Simulation summary

monoclinic Br₅ClPb₂Sr (#8) was studied in GGA-PBEsol, where its formation energy per atom equals -1.5 eV atom⁻¹.

Within r2SCAN+rVV10, hexagonal NiPdV (#187) is found to have a formation energy per atom of -0.1 eV atom⁻¹.

rhombohedral Ca₂IrPt₃ (#166) was studied in optB88-vdW, where its formation energy per atom equals -0.9 eV atom⁻¹.

tetragonal Al₃Ru₄Ti (#139) was studied in N12, where its formation energy per atom equals -0.7 eV atom⁻¹.